DFT results

Compound	System	Method	Remark	Result
polar orthorhombic (space group No. 29) HfO2 with Sn on 3.12% of cation sites and uncompensated V_O on 1.56% of the O sublattice	no applied stress, one SQS realization with cell contents Hf31SnO63	DFT-HSE06	not checked against measurements	calculated band gap Eg (counting any defect levels) 3.84 eV
antipolar Pbca phase of HfO2 with Co substituted on 6.25% of the cation sites and 3.12% of the O sites vacant for charge compensation	no applied stress, one SQS realization with cell contents Hf30Co2O62	HSE06 on r2SCAN+rVV10 geometries	not checked against measurements	calculated band gap Eg (counting any defect levels) 4.33 eV
t-phase ZrO2 (space group P42/nmc) with 12.5 cation% Si	no applied stress, one SQS realization with cell contents Zr28Si4O64	DFT-HSE06	not checked against measurements; the tetragonal cell is distorted, and is tetragonal only on average	calculated band gap Eg (counting any defect levels) 5.63 eV
monolayer GeS in the SnS structure	ε_zigzag = -2%, armchair axis fixed, relaxed from a polar configuration	DFT-r2SCAN	not checked against measurements	calculated band gap Eg 1.95 eV
barium-doped ZrO2 in the polar Pca2_1 phase, Ba on 6.25% of cation sites with compensating V_O on 3.12% of O sites	(001) film, +2% epitaxial strain, one Zr30Ba2O62 SQS supercell	DFT (LDA)	not checked against measurements	calculated band gap Eg (counting any defect levels) 3.52 eV
(Zn, V) co-doped layered hexagonal AlN with 33.3% Zn and 16.7% V on the cation sites, layers held flat	no applied stress, one SQS realization with cell contents Al24Zn16V8N48	r2SCAN+rVV10	the same calculation in HSE06 missed its lab check	calculated band gap Eg (counting any defect levels) 0.43 eV
Li/Ti co-substituted wurtzite AlN with cation-site fractions of 4.17% Li and 8.33% Ti	fully relaxed, one Al42Ti4Li2N48 SQS, uniform switching through the layered hexagonal (P6_3/mmc) structure	HSE06 on r2SCAN+rVV10 geometries	-	calculated band gap Eg (at the transition state) 2.68 eV
polar orthorhombic (Pca21) HfO2 with La on 6.25% of the cation sites, Y on 6.25% of the cation sites and compensating vacancies on 3.12% of the O sites	stress-free, one quasi-random Hf28La2Y2O62 cell	DFT-HSE06	not checked against measurements	calculated band gap Eg (counting any defect levels) 5.41 eV